## CoFeInV (space group No. 216)
DFT-r2SCAN results
remark: not the ground state; doubtful
bulk modulus B_0: 129 GPa

## PdTa₄ (space group No. 69)
PET-OMAD-S (machine-learned potential) results
bulk modulus B_0: 191 GPa

## MgTaNi2 (space group Fm-3m)
DFT-PBEsol results
bulk modulus B_0: 171 GPa

## AuCsMnTe₂ (space group No. 67)
MACE-MPA-0 (machine-learned potential) results
remark: not the ground state
bulk modulus B_0: 16 GPa

## Rh₂Zn (space group No. 227)
DFT-PBEsol results
bulk modulus B_0: 191 GPa

## YZr₃ (space group No. 25)
DFT-PBEsol results
bulk modulus B_0: 79 GPa

## As₂IrMnSr (space group No. 22)
SevenNet-0 (machine-learned potential) results
bulk modulus B_0: 54 GPa

## AlC₃Ga₂W₆ (space group No. 8)
DFT-PBEsol results
bulk modulus B_0: 212 GPa

## HgPb₂Se₄Sn (space group No. 10)
MACE-MPA-0 (machine-learned potential) results
bulk modulus B_0: 46 GPa

## S₂Sb₂Se (space group No. 160)
MACE-MPA-0+D3(BJ) (machine-learned potential) results
bulk modulus B_0: 41 GPa

## AsGa₂In₄P₃Sb₂ (space group No. 1)
DFT-PBEsol results
bulk modulus B_0: 59 GPa

## N₂PSeTi₄ (space group No. 187)
MACE-MPA-0 (machine-learned potential) results
bulk modulus B_0: 195 GPa

## ordered ZnS₀.₈Se₀.₂ (space group No. 82)
PET-OMAD-S (machine-learned potential) results
bulk modulus B_0: 73 GPa

## CCoCuLa₂ (space group No. 123)
SevenNet-0 (machine-learned potential) results
bulk modulus B_0: 76 GPa

## VZnAl2 (space group I-4m2)
DFT-PBEsol results
bulk modulus B_0: 126 GPa

## F₃Na₃O₃W (space group No. 146)
DFT-HSE06 results
bulk modulus B_0: 47 GPa

## Sr4Ir4AlSnSi2 (space group I4mm)
DFT-HSE06 results
bulk modulus B_0: 38 GPa

## AgCu₃Ru₂ (space group No. 38)
PET-OMat-S (machine-learned potential) results
bulk modulus B_0: 167 GPa

## TaWCr2 (space group Fm-3m)
DFT (LDA) results
bulk modulus B_0: 285 GPa

## Cs2RbRhF6 (space group R-3)
DFT-PBEsol results
bulk modulus B_0: 37 GPa

## IO₂SbZn (space group No. 11)
DFT-r2SCAN results
remark: doubtful: it relaxed to a cell whose proportions differ from the given one's by over 8%
bulk modulus B_0: 25 GPa

## VRh (space group Pm-3m)
DFT-HSE06 results
remark: doubtful: the cell is unstable against strain in DFT
bulk modulus B_0: 184 GPa

## BaO₂Y₂ (space group No. 139)
DFT-HSE06 results
bulk modulus B_0: 35 GPa

## Cu₃V (space group No. 221)
SevenNet-l3i5 (machine-learned potential) results
bulk modulus B_0: 161 GPa

## Pd₄TaTiZn₂ (space group No. 65)
DFT-HSE06 results
bulk modulus B_0: 174 GPa

## Ca₄NSbTe (space group No. 63)
DFT-PBEsol results
bulk modulus B_0: 50 GPa

## LaOY₃ (space group No. 123)
MACE-MPA-0 (machine-learned potential) results
bulk modulus B_0: 60 GPa

## LiZnAs (space group P4/nmm)
PET-MAD-S 1.6 (machine-learned potential) results
bulk modulus B_0: 48 GPa

## BiNa₂S₄Sc (space group No. 10)
DFT-HSE06 results
bulk modulus B_0: 49 GPa

## Rb2AuCl (space group R-3m)
DFT-PBEsol results
bulk modulus B_0: 14 GPa

## PRhS (space group No. 198)
DFT-r2SCAN results
bulk modulus B_0: 173 GPa

## InY₅ (space group No. 123)
DFT-HSE06 results
bulk modulus B_0: 43 GPa